A substitutional Hf dopant (HfC) in diamond (C) (charge 0, atom: C with 3 C at 1.47 to 1.54 Å and 1 Hf at 1.89 Å, 1.9 Å from the defect) was studied in PBEsol ΔSCF on r2SCAN geometries (remark: such values missed their lab check), where its ΔBE(C 1s) vs. defect-free bulk equals -2.11 eV.

Within PBEsol ΔSCF on r2SCAN+rVV10 geometries, a C atom (bonded to 2 H, C and I) of intact adsorbed EtI on 0.5 ML O(3-fold hollow)/Mo(110)-(2×1) (0.89 nm⁻² coverage) (remark: not checked against measurements) is found to have a core-level C 1s binding-energy shift (relative to C bonded to 2 H, C and I in gaseous EtI, after adding the adsorbate-free surface's work function) of -1.85 eV.

A C atom (in C8H19MoN2; bonded to 3 H and C; one of 6 alike) of the adsorbed product of the step O-Mo(NtBu)2(NMe2)* → O-MoH(NtBu)2* + MeN=CH2 (earlier: Mo(NtBu)2(NMe2)2 binds at O-H and loses NMe2 as HNMe2) on OH-terminated α-cristobalite SiO2(101) bearing 4.9 single Si–OH groups per square nanometer (0.61 nm⁻² coverage) was studied in r2SCAN ΔSCF on r2SCAN+rVV10 geometries (remark: not checked against measurements; the product may have lower forms), where its core-level C 1s binding-energy shift (relative to C bonded to 3 H and C in gaseous Mo(NtBu)2(NMe2)2) equals 0.12 eV, its initial-state part of the C 1s shift (relative to C bonded to 3 H and C in gaseous Mo(NtBu)2(NMe2)2) equals 0.52 eV and its final-state (screening) part of the C 1s shift (relative to C bonded to 3 H and C in gaseous Mo(NtBu)2(NMe2)2) equals -0.40 eV.

Within r2SCAN ΔSCF, Al on Si's site next to interstitial C in diamond cubic Si (space group Fd-3m) (charge -1, atom: C with 3 Si at 1.76 to 1.80 Å, part of the defect) (remark: such values missed their lab check; one k-point can split like atoms by about 0.3 eV) is found to have a C 1s XPS chemical shift vs. C on the Si site (q = 0) of -2.88 eV, a C 1s BE shift due to initial-state effects, relative to the C-on-Si defect at q = 0 of -2.82 eV and a final-state contribution to the C 1s core-level shift relative to C on the Si site in charge state 0 of -0.06 eV.